Computed values

Q: What does r2SCAN+rVV10 give for LaHgCd (P63/mmc)?
A: The calculated density is 9.62 g cm⁻³, the formation energy with respect to competing phases is -13 meV/atom, the cohesive energy (E_coh) is 2.63 eV per atom and the N(EF) is 0.68 per eV per atom.